Calculated properties

We ran vdW-DF-cx on a (001)-cut slab of ZrSc₂Mg₂ (thickness t ≈ 11 Å (ordered-cell indices), Hg substitution at the outermost Mg sites) and found that its computed band-gap energy is 0.00 eV.
We ran r²SCAN+rVV10 on the (101̄1) surface plane of Ni₆MgGe₆ [P6/mmm, No. 191] (11.4 Å thick layer) and found that its computed band-gap energy is 0.00 eV.
We ran HSE06 on Na5AgAs2S8 [Pm] and found that its computed band-gap energy is 2.90 eV.
We ran r²SCAN on the (112̄0) surface plane of Al₅NiCo₂Ru₂ [R3̄m, No. 166] (4.1 Å thick layer) and found that its computed band-gap energy is 0.00 eV.
When the (100) surface plane of RuW₂Se₄ [P1̄, No. 2] (13.1 Å thick layer) is calculated with HSE06, the computed band-gap energy is 1.18 eV.
We ran HISS on Nb₅Ta₃N₁₂ [Pm, No. 6] and found that its computed band-gap energy is 0.00 eV.
We ran HSE06 on a (110) film of Cr3Pd2 (about 8 Å thick, with V for the outermost Cr) and found that its computed band-gap energy is 0.00 eV.
When the (100) surface plane of Ru₂ScKO₆ [Imm2, No. 44] (5.6 Å thick layer) is calculated with r²SCAN, the computed band-gap energy is 0.16 eV.
When the (110) surface plane of Bi₂In₂CuAg [F222, No. 22] (4.8 Å thick layer) is calculated with PBEsol, the computed band-gap energy is 0.00 eV.
When Pb₆STe₅ [P3̄m1, No. 164] is calculated with HISS+SOC, the computed band-gap energy is 0.21 eV.
When a sheet of SnZnTe2 [P63mc] (2 layers) is calculated with optB86b-vdW, the computed band-gap energy is 0.36 eV.
When Ag5Cu4 [Fmmm] is calculated with HSE06, the computed band-gap energy is 0.00 eV.
When the (010) surface plane of Al₅CuPtSr [Imm2, No. 44] (7.3 Å thick layer) is calculated with HSE06, the computed band-gap energy is 0.00 eV.
When a (100) film of Mg2Zn2Al (about 13 Å thick (on the ordered crystal's own axes)) is calculated with r²SCAN, the computed band-gap energy is 0.00 eV.
When the (010) surface plane of VTiNb₂O₈ [Imm2, No. 44] (10.0 Å thick layer) is calculated with PBEsol (remark: doubtful: a label or description may not fit the structure that was computed), the computed band-gap energy is 0.00 eV.
We ran HSE12 on the (001) surface plane of Sn₂Lu [Cmcm, No. 63] (6.4 Å thick layer) and found that its computed band-gap energy is 0.00 eV.
We ran r²SCAN on the (11-20) surface of Co2PtTe6 [P-31m] (13.4 Å film) and found that its computed band-gap energy is 0.00 eV.
When the (100) surface plane of Ni₂MoSi₂ [P4/mbm, No. 127] (13.4 Å thick layer) is calculated with HSE06, the computed band-gap energy is 0.00 eV.
We ran HISS+SOC on the (010) surface plane of CdCu₂GeS₃Te [Cm, No. 8] (15.8 Å thick layer) and found that its computed band-gap energy is 2.30 eV.
We ran PBEsol+DMFT on Ta3NbIr8 [P1] and found that its computed band-gap energy is 0.00 eV.
We ran HSE06 on the (100) surface of La3Cu [Pnma] (10.5 Å film) and found that its computed band-gap energy is 0.00 eV.
We ran HSEsol on the (100) surface plane of Y₃AsS₂ [Immm, No. 71] (5.9 Å thick layer) and found that its computed band-gap energy is 0.00 eV.
We ran HSE06 on In₄CaSr₂O₉ [R32, No. 155] and found that its computed band-gap energy is 3.08 eV.
When the (110) surface plane of Al₃CoRhIr [P4mm, No. 99] (6.2 Å thick layer) is calculated with HSEsol, the computed band-gap energy is 0.00 eV.